{"compound": "monoclinic potassium sodium hafnium oxide KNaHfO₃", "space_group": "C2/c, No. 15", "method": "r2SCAN meta-GGA", "shear modulus [GPa]": 25.4, "Young's modulus [GPa]": 66}
{"compound": "orthorhombic zirconium phosphide ZrP₂", "space_group": "Pnma, No. 62", "method": "r2SCAN meta-GGA", "shear modulus [GPa]": 85, "Young's modulus [GPa]": 209}
{"compound": "VRh2Pd2", "space_group": "Cmcm", "method": "r2SCAN meta-GGA", "shear modulus [GPa]": 97, "Young's modulus [GPa]": 254}
{"compound": "rhombohedral lithium lanthanum nitride Li₃La₂N₃", "space_group": "R-3m, No. 166", "method": "r2SCAN meta-GGA", "shear modulus [GPa]": 67.2, "Young's modulus [GPa]": 167}
{"compound": "hexagonal intermetallic KSrGa₂Sn₂", "space_group": "P6₃/mmc, No. 194", "method": "r2SCAN meta-GGA", "shear modulus [GPa]": 24, "Young's modulus [GPa]": 57}
{"compound": "rhombohedral zinc tin fluoride ZnSnF₆", "space_group": "R-3, No. 148", "method": "r2SCAN meta-GGA", "shear modulus [GPa]": 28, "Young's modulus [GPa]": 61}
{"compound": "rhombohedral lanthanum magnesium nickel boride LaMg₂Ni₇B₂", "space_group": "R-3m, No. 166", "method": "r2SCAN meta-GGA", "shear modulus [GPa]": 61, "Young's modulus [GPa]": 159}
{"compound": "B1 CdSe", "expt.": "CdSe (P63mc): shear modulus 15.3 GPa, Young's modulus 50 GPa", "method": "r2SCAN+rVV10", "shear modulus [GPa]": 36, "Young's modulus [GPa]": 92}
{"compound": "orthorhombic intermetallic Pd₃Ga", "space_group": "Pnma, No. 62", "method": "DFT (PBE)", "shear modulus [GPa]": 36, "Young's modulus [GPa]": 101}
{"compound": "Na2Ca2(CO3)3", "space_group": "Amm2", "method": "r2SCAN meta-GGA", "shear modulus [GPa]": 36, "Young's modulus [GPa]": 92}
{"compound": "monoclinic intermetallic Sm₅Ru₂", "space_group": "C2/c, No. 15", "method": "DFT (PBE)", "shear modulus [GPa]": 22.6, "Young's modulus [GPa]": 60}
{"compound": "orthorhombic intermetallic Hf₃TiNi₂", "space_group": "Fmm2, No. 42", "method": "DFT (PBE)", "shear modulus [GPa]": 21, "Young's modulus [GPa]": 60}
{"compound": "orthorhombic rubidium lead oxide Rb₂PbO₃", "space_group": "Cmc2₁, No. 36", "method": "r2SCAN+rVV10", "shear modulus [GPa]": 18, "Young's modulus [GPa]": 48}
{"compound": "hexagonal zirconium thallium boride ZrTlB", "space_group": "P-6m2, No. 187", "method": "r2SCAN meta-GGA", "shear modulus [GPa]": 60, "Young's modulus [GPa]": 152}
{"compound": "orthorhombic potassium niobium vanadium nitride K₂NbVN₄", "space_group": "Pmma, No. 51", "method": "r2SCAN+rVV10", "shear modulus [GPa]": 38, "Young's modulus [GPa]": 98}
{"compound": "cubic intermetallic CrFeBe₄", "space_group": "F-43m, No. 216", "system": "spin-paired calculation", "method": "r2SCAN meta-GGA", "shear modulus [GPa]": 170, "Young's modulus [GPa]": 395}
{"compound": "tetragonal intermetallic Zr₂Tl", "space_group": "I4/mcm, No. 140", "method": "r2SCAN meta-GGA", "shear modulus [GPa]": 45, "Young's modulus [GPa]": 118}
{"compound": "GdTi3Ni3Sn4", "space_group": "R3m", "method": "r2SCAN meta-GGA", "shear modulus [GPa]": 52, "Young's modulus [GPa]": 134}
{"compound": "rhombohedral rubidium scandium oxide RbScO₂", "space_group": "R-3m, No. 166", "method": "DFT (PBE)", "shear modulus [GPa]": 58, "Young's modulus [GPa]": 144}
{"compound": "orthorhombic Ni₅HfO₄(BO₃)₂", "space_group": "Pnma, No. 62", "method": "r2SCAN+U", "shear modulus [GPa]": 80.6, "Young's modulus [GPa]": 211}
{"compound": "orthorhombic NiSi₂P₃", "space_group": "Imm2, No. 44", "method": "DFT (PBE)", "shear modulus [GPa]": 55, "Young's modulus [GPa]": 140}
{"compound": "orthorhombic rubidium antimonide RbSb", "space_group": "P2₁2₁2₁, No. 19", "method": "r2SCAN+rVV10", "shear modulus [GPa]": 6, "Young's modulus [GPa]": 15.9}
{"compound": "orthorhombic yttrium aluminum carbide YAlC", "space_group": "Cmcm, No. 63", "method": "r2SCAN meta-GGA", "shear modulus [GPa]": 74, "Young's modulus [GPa]": 181}
{"compound": "B2 WMo", "space_group": "Pm-3m", "method": "DFT (PBE)", "shear modulus [GPa]": 134, "Young's modulus [GPa]": 347}
{"compound": "EuZn2Al2", "space_group": "I4/mmm", "method": "r2SCAN meta-GGA", "shear modulus [GPa]": 50.1, "Young's modulus [GPa]": 121}
{"compound": "tetragonal molybdenum rhenium silicide Mo₃ReSi₈", "space_group": "P4/mmm, No. 123", "method": "r2SCAN meta-GGA", "shear modulus [GPa]": 181.8, "Young's modulus [GPa]": 430}
{"compound": "tetragonal intermetallic GdYb₂Mg₂", "space_group": "I4/mmm, No. 139", "method": "DFT (PBE)", "shear modulus [GPa]": 18, "Young's modulus [GPa]": 44}
{"compound": "orthorhombic copper gallium tin sulfide CuGaSnS₄", "space_group": "Imma, No. 74", "method": "r2SCAN meta-GGA", "shear modulus [GPa]": 39, "Young's modulus [GPa]": 102}
{"compound": "NaB3O5", "space_group": "P21", "system": "no spin", "method": "r2SCAN+rVV10", "shear modulus [GPa]": 30.9, "Young's modulus [GPa]": 82.3}
{"compound": "CaAuSi", "space_group": "P-6m2", "method": "r2SCAN meta-GGA", "shear modulus [GPa]": 27, "Young's modulus [GPa]": 69}
{"compound": "orthorhombic potassium telluride K₂Te₅", "space_group": "Cmcm, No. 63", "method": "r2SCAN+rVV10", "shear modulus [GPa]": 9, "Young's modulus [GPa]": 23}
{"compound": "cubic antiperovskite Sr₃BiN", "method": "r2SCAN meta-GGA", "shear modulus [GPa]": 40, "Young's modulus [GPa]": 94}